CoSi₂(111) (bare, Si-Co-Si termination), surface Co atom (bonded to 6 Si, and to N of the adsorbate; 0.5 Å below the adsorbate-free surface's top heavy atom; one of 2 alike) beside reacted NF3 (split into N (on Co and Si) and 3 × F (on Si)), coverage 0.91 per nm² by r2SCAN+rVV10 (remark: other products may be lower) -> shortest Co–Si bond length 2.25 angstrom, longest Co–Si bond length 2.46 angstrom, Co–N bond length to the adsorbate 1.91 angstrom